DFT results

Q: What does r²SCAN give for TiNi₂Si₂ [I4/mmm, No. 139]?
A: The density of states within about 0.4 eV of the Fermi level is 0.653 states/eV per atom.

Q: What does SevenNet-0 (machine-learned potential) give for neutral copper on the silver site in IrAgCu₆ [P4/mmm, No. 123] (32-atom cell, from the pure elements)?
A: The formation energy is -0.14 eV.